With WC, we obtain for CuCr2O4 [Fd-3m] (remark: doubtful: it includes the strain energy of another functional's geometry) a formation energy of -1.75 eV per atom. Experiment gives CuCr2O4 (I41/amd) a formation enthalpy of -1293 kJ/mol, or -1.9151 eV/atom (298 K). Calculations on Cu2CoAg [Pmmm] with LAK (remark: doubtful: it includes the strain energy of another functional's geometry) yield a formation energy of 0.24 eV per atom. Calculations on MnCoLi6N4 [I222] with WC (remark: doubtful) yield a formation energy of -0.68 eV per atom. Calculations on Y2Sc3N5 [R-3m] with PBEsol yield a formation energy of -1.96 eV per atom. With r2SCAN, we obtain for ordered Ba0.5Sr0.5HfO3 [Fm-3m] (remark: doubtful: it includes the strain energy of another functional's geometry) a formation energy of -3.72 eV per atom. With PET-OMat-S (machine-learned potential), we obtain for ZrPtSi2 [Pmma] a formation energy of -0.69 eV per atom. Calculations on ordered RuCl2.5Br0.5 [Amm2] with rev-vdW-DF2 yield a formation energy of -0.71 eV per atom. Calculations on PdGa2 [I4/mcm] with PET-MAD-S 1.6 (machine-learned potential) yield a formation energy of -0.40 eV per atom.